Within r2SCAN, a neutral Pd vacancy (site 3 of 3) in LaPd6Cu6 in C2/m (26-atom cell) is found to have a mean outward relaxation of the nearest neighbours around the defect of -0.006 Å and a max. displacement of host atoms of 0.223 Å. Within r2SCAN, a neutral Tl vacancy in Tl2CaO4 in Cmcm, No. 63 (simulation box of 42 atoms) is found to have a mean outward relaxation of the nearest neighbours around the defect of 0.185 Å and a max. displacement of host atoms of 0.331 Å. Neutral antisite La on the Hf sublattice in Rh2HfLa in P4/mmm, No. 123 (simulation box of 32 atoms) was studied in r2SCAN, where its mean outward relaxation of the nearest neighbours around the defect equals 0.138 Å and its max. displacement of host atoms equals 0.144 Å. Within r2SCAN, neutral antisite P on the N sublattice in Ga4NP2As in Pmm2, No. 25 (simulation box of 32 atoms) is found to have a mean outward relaxation of the nearest neighbours around the defect of 0.276 Å and a max. displacement of host atoms of 0.304 Å. Within r2SCAN, a neutral Zr vacancy in LiZrRhPb in F-43m (32-atom cell) is found to have a mean outward relaxation of the nearest neighbours around the defect of -0.487 Å and a max. displacement of host atoms of 1.054 Å. A neutral vanadium vacancy (next to 2 C and 4 N) in V3Ti4C2N5 in P-1, No. 2 (simulation box of 28 atoms) was studied in r2SCAN, where its mean outward relaxation of the nearest neighbours around the defect equals 0.063 Å and its max. displacement of host atoms equals 0.143 Å. Neutral antisite Ti on the Al sublattice (site 4 of 6) in Al12W2NbTi in Pmmm, No. 47 (simulation box of 32 atoms) was studied in r2SCAN, where its mean outward relaxation of the nearest neighbours around the defect equals -0.005 Å and its max. displacement of host atoms equals 0.079 Å. Within r2SCAN, a neutral Zr vacancy in ZrIrCuAl in F-43m (32-atom cell) is found to have a mean outward relaxation of the nearest neighbours around the defect of -0.518 Å and a max. displacement of host atoms of 1.103 Å.